Calculated properties

Task: estimate the r²SCAN result for sodium in place of an zirconium atom in amorphous Ni50Zr50 (mean over sites) (remark: not checked against measurements; a learned potential made the glass; only 2 sites gave a value).
Answer: E_f of the substitutional defect relative to bulk Na and bulk Zr 1.95 eV

Task: estimate the optB88-vdW//rev-vdW-DF2 result for the reaction H2* → 2 H* on Si-terminated IrSi(011) (axes b < a < c) precovered with 12.7 H per nm² (1.57 nm² cell) (remark: the same calculation in rev-vdW-DF2 missed its lab check on clean surfaces' barriers; DFT didn't follow the whole path; the clean surface's value is doubtful).
Answer: change in transition-state energy from the clean surface, with both energies relative to the gas -0.25 eV

Q: What does optB88-vdW on rev-vdW-DF2 geometries give for an ordered monolayer of the phosphonic acid C12H27O3P (R-PO(OH)2 → RPO3H* + ½ H2, R = dodecyl) on bare Ru(10-10) (4.36 molecules per nm², 1 per cell) (remark: this kind of calculation missed its lab check; such changes were mostly too negative; noisy by about 0.05 eV)?
A: The coating-induced work function change is -1.51 eV.

Q: What does rev-vdW-DF2//r²SCAN+rVV10 give for SiH3(NMe2) adsorbed on InP(100)-(2×2), ending in P dimers with one H each (coverage 0.72 per nm², intact) (remark: not checked against measurements)?
A: The E_ads (negative for stable adsorption) is -0.46 eV.

Task: estimate the PBEsol result for a Zr adatom on Ag(111) (remark: the same calculation in r2SCAN+rVV10 missed its lab check on barriers).
Answer: hopping barrier along the easiest diffusion direction 0.014 eV

Q: What does r²SCAN give for Ir diffusing interstitially in Zr (space group No. 194) (remark: not checked against measurements; a lower path may be missing)?
A: The dissolution energy of Ir at the rate-limiting saddle point (reference: bulk iridium) is 0.34 eV.

Q: What does HSE06-D3(BJ)//r²SCAN+rVV10 give for the etch step *TiCl2 + HCl(g) → *TiCl2-Cl + H (on 1 O), where Cl is shared with Ti (HCl splitting its H-Cl bond) on chlorinated rutile TiO2(110) (2.6 terminal Cl/nm², 2.6 bridging Cl/nm²) (at a site where one Ti atom starts bonded to O at 1.83, O at 1.84, O at 1.96, O at 2.01, Cl at 2.47, Cl at 2.50 Å, 1.15 nm² cell) (remark: not checked against measurements; includes the strain of a crowded layer; other bonds change too; sensitive to the slab's thickness; the product isn't quite the equation's)?
A: The ΔE from the separated reactants to the product is -0.34 eV.

Q: What does r²SCAN give for a (101)-oriented surface of barium titanium oxide (BaTiO3) (space group No. 99) (tetragonal perovskite structure, 17.2 Å slab, relaxed in the 1×1 cell, cut between atomic planes 0.05 Å apart, with O outermost on both sides, on one of the slab's two faces, for the outermost O atom) (remark: in r2SCAN the structure is unstable, or nearly so, even before it's strained; may depend on the slab's thickness)?
A: The longer of the 2 distinct O–Ti nearest-neighbour distances is 1.733 angstrom.

Q: What does r²SCAN+rVV10//rev-vdW-DF2 give for cleavage of Ni(CH2CHCH2)2* into Ni(CH2CHCH2)(CH2CCH2)* + H* on a δ-Ni2Si(100) slab (cell axes b < a < c) terminated by Ni and pre-covered by 4.8 I per nm² (1.05 nm² cell) (remark: the same calculation in rev-vdW-DF2 missed its lab check on clean surfaces' barriers; the barrier may be too high, as the path starts above the reactants' lowest state; the layer rearranges into a higher form than its reference, and a lower one may exist)?
A: The apparent activation energy relative to the gas-phase reactant is 0.27 eV.

Task: estimate the HSE06 result for Ca on Ga's site next to interstitial Li in wurtzite GaN (space group P63mc) (charge +1, spin 1/2, about Cs symmetry, nucleus: Ga with 4 N at 1.93 to 1.95 Å, 4.6 Å from the atom with the most spin, mean of 2 alike).
Answer: ⁶⁹Ga quadrupole coupling constant -5.73 MHz, quadrupole asymmetry parameter 0.50, spin density integrated over the atom's Voronoi cell 0.004 electrons, net p-electron spin within the atom's projector augmented-wave sphere 0.004 electrons and integrated d spin density inside the atomic PAW sphere 0.002 electrons

Task: estimate the r²SCAN result for lithium in place of an ruthenium atom in amorphous Ru50Ti50 (mean over sites) (remark: not checked against measurements; a learned potential made the glass; sites were chosen for an easy hop of the host's atom).
Answer: vacancy binding energy, Eb, with a neighbouring Ru vacancy (positive if attractive) -0.30 eV

Q: What does PBEsol give for N-doped tetragonal (P42/nmc) HfO2 with N on 3.12% of anion sites and charge-compensating O vacancies on 1.56% of O sites (clamped to the polar phase's (001) plane at 0% biaxial strain, in its own lowest orientation, Hf32O61N2 cell) (remark: the same calculation in r2SCAN+rVV10 missed its lab check; the tetragonal cell is distorted, and is tetragonal only on average)?
A: The average clamped static dielectric constant is 29.4, the static permittivity normal to the film at fixed strain, with its fourfold axis in the film's plane is 30.9, the lowest principal low-frequency permittivity at constant strain, electronic plus ionic is 21.2, the middle principal static relative permittivity at fixed strain is 30.3 and the highest principal static k value at fixed strain is 36.7.

Task: estimate the result of a mean-field microkinetic model on optB88-vdW//rev-vdW-DF2 (worse than guessing on published processes) for nickel thermal ALD on Ni(111), precursor NiCl2, second reactant O2, third reactant CH3OH (doses: 10 Pa for 2 s then 100 Pa for 10 s then 100 Pa for 10 s, with 5 s purges) (remark: this model missed its lab check; growth may be false or begin too cold, as the functionals may put it too far downhill; saturation is unsure, as dense layers rebuild the surface; no growth of Ni, with solid NiO favoured).
Answer: net Ni deposition per ALD cycle at 100 °C 0.00 atoms/nm², net Ni deposition per ALD cycle at 200 °C 0.00 atoms/nm² and net Ni deposition per ALD cycle at 300 °C 0.011 atoms/nm²

Q: What does LC-ωPBE-D3(BJ)/SMD//B3LYP-D4 with no outer waters give for the aqueous conversion of [CrO3(C2H4O2)] (tetrahedral, singlet, ligand bound by 1 carboxyl O, protonated at carboxyl O) to [CrO2(C2H3O2)(OH)] (tetrahedral, singlet, ligand bound by 1 carboxyl O) (balanced by liquid water; ligand, in any protonation state: acetate) (remark: not checked against measurements)?
A: The standard Gibbs free energy change at 25 °C is 5.4 kJ mol⁻¹.

Task: estimate the LAK on r²SCAN geometries result for iodine-doped CdTe (F-43m) with a dopant concentration of 4.5×10²⁰ atoms/cm³ (3.12% of the tellurium replaced) (periodic array of neutral dopants, at the undoped r2SCAN+rVV10 lattice, no spin-orbit coupling) (remark: not checked against measurements).
Answer: folding-corrected band slope dE/dk at the Fermi surface relative to the undoped band's 0.99, spectral weight of the unfolded band at the Fermi surface 98 %, site-projected band weight on I (Fermi surface) 1.7 % and fraction of the band on the replaced host atom prior to doping, at the Fermi surface 1.7 %

Task: estimate the harmonic transition-state theory on RPBE//rev-vdW-DF2 result for the surface step Hf(CH3O)* + H* → Hf* + CH3OH* on Si-terminated HfSi(210) (axes b < c < a) (remark: the saddle is only one stage's, and another may be higher; the barrier may be too low, as DFT didn't follow the whole path; DFT didn't follow the whole path).
Answer: log10 k_fwd (s⁻¹ per site, unit coverages) at 200 °C -9.0, log10 k_fwd (s⁻¹ per site, unit coverages) at 300 °C -5.0, log10 k_fwd (s⁻¹ per site, unit coverages) at 400 °C -2.2 and base-10 logarithm of the per-site reverse rate constant in s⁻¹ at 300 °C and unit coverages 8.1

Q: What does RPBE//r²SCAN+rVV10 give for the ligand transfer F* + Si(CH3)3(NMe2) → NMe2* + SiF(CH3)3, which hands NMe2 to a top Zn atom (originally bonded to 5 F) on ZnF2 (110) surface (1.65 nm² cell) (remark: r2SCAN+rVV10 missed its lab check on barriers; a lower path may exist)?
A: The reaction barrier with respect to the adsorbed reactant is 1.56 eV, the apparent activation barrier relative to the separated reactants is 1.73 eV, the transition-state energy relative to the adsorbed products is 0.62 eV and the overall barrier including desorption (largest rise from any state to a later one) is 1.73 eV.

Q: What does optB88-vdW on rev-vdW-DF2 geometries give for an ordered monolayer of the carboxylic acid C7H6O2 (R-COOH → RCOO* + H*, R = phenyl, H* on a surface anion) on bare tetragonal SrTiO3(001), TiO2-ended (3.3 molecules per nm², 1 per cell) (remark: not checked against measurements)?
A: The energy change per molecule on reaction of the gas with the uncoated surface (negative if energy is released) is -2.69 eV.

Q: What does PBEsol ΔSCF on HSE06 geometries give for an O atom (bonded to 3 Al at 1.76 to 2.08 Å; 2.8 Å from the defect's centre; 5.1 Å into the amorphous Al2O3 from the interface at the Ga face (0001) of Al0.25Ga0.75N) at an O vacancy (charge 0; 3.6 Å into the amorphous Al2O3 from the interface at the Ga face (0001) of Al0.25Ga0.75N) in a stack of Al2O3/Al0.25Ga0.75N(0001) stack (remark: atoms' shifts narrowly missed their lab check; one small model of the interface; the glass has partly ordered)?
A: The O 1s XPS peak shift toward higher binding energy from the average position inside the amorphous Al2O3 before the defect is introduced is -0.67 eV, the initial-state component of the O 1s binding-energy shift, referenced to the average peak position inside the pristine a-Al2O3 is -0.48 eV and the O 1s CLS, screening part (ref. mean line inside defect-free a-Al2O3) is -0.19 eV.

Task: estimate the HISS result for an N dangling bond (backed by three Ga) with S in place of the N near the interface of Al2SiO5 on GaN(0001) (1.2 Å into the GaN from interface 2, the N face, (000-1), of GaN against Al2SiO5) (remark: one site in one model; shallow levels aren't counted).
Answer: lowest-energy charge state over the entire GaN bandgap 0.00 e

Q: What does r²SCAN give for a Zn atom (bonded to 4 O; 2.24 Å from the defect) at an O vacancy (charge +2; the missing O was bonded to 1 In, 1 Ga and 2 Zn; nearest metals Zn at 1.9 Å, Zn at 2.2 Å, Ga at 2.4 Å, In at 2.6 Å and Zn at 3.1 Å) in amorphous 5:1:6 indium-gallium-zinc oxide (remark: such values missed their lab check; a learned potential made the glass)?
A: The ⁶⁷Zn quadrupole coupling C_Q (eQV_zz/h) is 44.3 MHz and the η (EFG) is 0.16.

Task: estimate the HSE06 result for Zr on Ge's site in Ge4SeS3 (space group P-1) (an ordered alloy, on the 2i site with 2 S + 1 Se neighbours at a mean 2.48 Å) (remark: less sure for a partly filled d or f shell).
Answer: (+1/+2) charge transition level above the VBM 0.62 eV, (+1/+2) charge transition level below the CBM 1.01 eV, (0/+1) charge transition level above the VBM 1.34 eV and (0/+1) charge transition level below the CBM 0.29 eV

Task: estimate the DD-PBE0 on HSE06 geometries result for a H interstitial adjacent to a P atom occupying a Si lattice site (H_i–P_Si) in ZrSiO4 (space group No. 141) (charge -1, spin 1/2, about C1 symmetry, nucleus: O with 1 P at 1.58 Å and 2 Zr at 2.25 to 2.36 Å, 2.36 Å from the atom with the most spin) (remark: this charge is never the stable one).
Answer: isotropic hyperfine interaction with the oxygen-17 nucleus 4.24 MHz, uniaxial hyperfine constant b of the oxygen-17 nucleus (A∥ = a + 2b) -1.44 MHz, quadrupolar coupling constant χ of oxygen-17 -6.08 MHz and spin density integrated over the atom's Voronoi cell 0.037 electrons

Task: estimate the HSE06 result for a Ti interstitial (Ti_i) in 1T-HfS2 (remark: a lower state may be missing; a less sure level; this method missed its lab check on levels).
Answer: E_ZPL (hole capture, initial charge +2) 0.94 eV, Franck-Condon shift dFC for capture of a hole by a center of charge +2 0.46 eV, mean phonon energy Eph for capture of a hole by the +2 charge state 33 meV, lower-bound estimate of the Huang–Rhys parameter S for hole trapping in charge state +2 14.1, classical hole capture barrier (q = +2) 0.13 eV and Eem (radiative h⁺ capture, initial charge +2) 0.48 eV